crystal & space group & theory & calculated direct band gap [eV] \\
\hline
In2Sc3N5 & C2/m & LC-ωPBE & 7.383 \\